KNbN₂ in P4₁2₁2 by DFT (r2SCAN) -> volumetric mass density 3.57 g/cm³, formation energy with respect to competing phases -234 meV atom⁻¹, atomization energy per atom 5.22 eV per atom